DFT results

compound & symmetry & functional & enthalpy of formation [eV atom⁻¹] & experiment \\
\hline
Cs$_{6}$W$_{2}$MoO$_{12}$ & C2/m & r2SCAN & -2.35 & - \\
BrF$_{3}$ & P2$_{1}$2$_{1}$2$_{1}$ & r²SCAN+rVV10 & -0.96 & - \\
BiSbI$_{6}$ & P312 & r²SCAN+D4 & -0.44 & - \\
MgPdSn & Pnma & r2SCAN & -0.52 & - \\
Bi$_{2}$Te$_{3}$ & C2/m & r²SCAN+rVV10 & -0.24 & Bi2Te3 (trigonal, R-3m): formation enthalpy -79 kJ/mol \\
ordered Cd$_{0.5}$Zn$_{0.5}$Te & I$\bar{4}$2d & r²SCAN+rVV10 & -0.52 & - \\
Sc$_{3}$Ru$_{3}$BAs$_{2}$ & P$\bar{6}$2m & r2SCAN & -1.02 & - \\
Rb$_{2}$AgBi & Cmcm & r2SCAN & -0.41 & - \\
YGaCCl2 & R3m & rev-vdW-DF2 & -1.06 & - \\
Y$_{4}$SiAs$_{3}$ & Pm$\bar{3}$m & r2SCAN & -1.48 & - \\
ordered Na$_{1.5}$Li$_{0.5}$WO$_{4}$ & P1 & r²SCAN+rVV10 & -2.32 & - \\
HgPSe$_{2}$S & P$\bar{1}$ & r²SCAN+rVV10 & -0.23 & - \\
Sc$_{2}$TiAg$_{3}$C$_{2}$ & R$\bar{3}$m & r2SCAN & -0.45 & - \\
BaCdSbH & Pmn2$_{1}$ & r2SCAN & -0.75 & - \\
LuOsC & P4/mmm & r²SCAN+rVV10 & -0.33 & - \\
Li$_{2}$MgSnTe$_{4}$ & I$\bar{4}$2m & r²SCAN+rVV10 & -0.76 & - \\
PbSe$_{6}$Br$_{2}$ & C2/m & r²SCAN+rVV10 & -0.29 & - \\
BaPb$_{2}$S$_{3}$ & Imm2 & r²SCAN+rVV10 & -1.25 & - \\
LuGaAl2 & P4/mmm & r2SCAN & -0.46 & - \\
TlInS$_{2}$-III & - & r2SCAN & -0.70 & - \\
K$_{5}$Li$_{4}$Au & P$\bar{3}$m1 & r2SCAN & -0.08 & - \\
SnWO$_{4}$ & Cc & r2SCAN & -1.97 & SnWO4 (phase not stated): formation enthalpy -1163 kJ/mol (298 K) \\
Sr$_{2}$NI & R$\bar{3}$m & HSE06+D3 & -1.31 & - \\
MoAl5 & R-3c & r2SCAN & -0.26 & - \\